Calculated properties

DFT (r2SCAN) run on amorphous InGaZnO₄, Ga atom (neighbours O at 1.95, 1.97, 2.05, 2.07 and 2.07 Å; H at 1.70 Å; nearest metal Ga at 3.02 Å; 1.7 Å from the defect) at interstitial H (charge -1; as H on metal; nearest metals Ga at 1.7 Å, Zn at 1.8 Å, Ga at 2.9 Å, Zn at 2.9 Å and Ga at 3.2 Å) (remark: such values missed their lab check; a learned potential made the glass; usually not the lowest form at this charge) finished: quadrupole coupling C_Q of ⁷¹Ga = 7.4 MHz, field-gradient asymmetry η = 0.58